Computed values

Q: What does r²SCAN give for CaRuGe3 in Pm-3n?
A: The volume is 18 Å^3/atom.

Task: estimate the r²SCAN result for the (20-21) surface of HfTi2 in P6/mmm.
Answer: electron work function 3.3 eV

Task: estimate the r²SCAN result for Ca8Ta16O31 in Pm.
Answer: ΔEf -2.9 eV per atom

Task: estimate the r2SCAN+rVV10 result for Ti6Sn4W3MoO32 in P1.
Answer: magnetic moment per atom 0.0 μB/atom

Task: estimate the r2SCAN+rVV10 result for CdSi2As3I in Ama2.
Answer: ΔEf -0.1 eV per atom

Q: What does rev-vdW-DF2 give for Si15As16P2S15 in P1?
A: The volume is 23 Å^3/atom.

Task: estimate the HSE06 result for In15Y15NaAsO48 in P1.
Answer: calculated band gap Eg 4.1 eV

Q: What does r2SCAN+rVV10 give for Th3O4Te2 in I4/mmm?
A: The crystal density is 9.22 g/cm^3, the energy relative to competing phases is 10 meV/atom and the cohesive energy is 7.30 eV per atom.

Q: What does r²SCAN give for Ca3GeSi2O9 in P-1?
A: The modulus of elasticity in shear is 47 GPa and the elastic modulus (E) is 120 GPa.

Q: What does r²SCAN give for LiTa2B6 in P6/mmm?
A: The volume is 9 Å^3/atom.

Q: What does r²SCAN give for Mg4NiO5 in Fdd2?
A: The modulus of elasticity in shear is 70 GPa and the elastic modulus (E) is 184 GPa.

Q: What does r²SCAN give for L12 LaPb3 in Pm-3m?
A: The B0 is 52 GPa.

Q: What does r²SCAN give for Nb5KO8 in C2/m?
A: The calculated band gap Eg is 0.4 eV.

Q: What does r²SCAN give for Mg24Sr5Ge18 in Cmmm?
A: The B0 is 52 GPa.

Task: estimate the r²SCAN result for Al2MnMg in P4/nmm.
Answer: volume 16 Å^3/atom

Task: estimate the HSE06 result for hafnon (hafnium silicate).
Answer: calculated smallest direct gap 7.66 eV